Simulation summary

HfO2, La migration by the interstitial mechanism, polar orthorhombic, charge +3 by RPA+ on r²SCAN's orbitals (remark: In r2SCAN a form with the displaced host atom further from the guest, or the host further rearranged, lies up to 0.3 eV below the lowest compact form; The r2SCAN search in 96 sites also met a path whose top is at only about 2.9 eV; this method missed its lab check) -> ΔE_m ([0 0 1] direction) 3.27 eV
Na2PbI4 (space group Cmmm), Li on Pb's site, in the growth that favours it most by r²SCAN+rVV10 with HSE06 band edges (remark: further charges may be stable) -> defect formation energy E^f for a mid-gap Fermi level 0.49 eV